| Formula | Case | Functional | Remark | Factor by which the forward reaction is faster with hydrogen than with deuterium at 125 °C | Factor by which the forward reaction is faster with hydrogen than with deuterium at 400 °C |
|---|---|---|---|---|---|
| a regular Si-Si bond near the interface of SiO2 on Si(001) | 0.2 Å into the amorphous SiO2 from interface 2, total charge 0, reaction: Si-Si + HCl → Si-Cl + H-Si | r2SCAN + harmonic transition-state theory | one path at one site in one model; an end point may not be fully relaxed; more than one step, with one saddle converged; only H's modes are counted; no tunnelling; not checked against measurements | 2.8 | 2.0 |
| an O vacancy near the interface of amorphous SiO2 on amorphous InGaZnO4 | 2.2 Å into the amorphous InGaZnO4 from interface 1, total charge +1, reaction: H in the O vacancy → the vacancy + H on a nearby anion | r2SCAN + harmonic transition-state theory | one path at one site in one model; may include a change elsewhere in the stack; only H's modes are counted; no tunnelling; not checked against measurements | 1.9 | 1.6 |
| a Si dangling bond (backed by three O) near the interface of SiO2 on Si0.75Ge0.25(001) strained to Si | 3.6 Å into the amorphous SiO2 from interface 2, total charge 0, reaction: Si-F + H2O → Si-OH + HF | r2SCAN + harmonic transition-state theory | one path at one site in one model; only H's modes are counted; no tunnelling; not checked against measurements | 3.8 | 2.4 |
| host O atom near the interface of a-HfO₂ on a-InGa₃Zn₂O₈ | 4.1 Å into the amorphous InGa3Zn2O8 from interface 1, total charge +1, reaction: O-H → H on another O, sought towards the channel's middle | r2SCAN + harmonic transition-state theory | one path at one site in one model; only H's modes are counted; no tunnelling; not checked against measurements | 3.5 | 2.3 |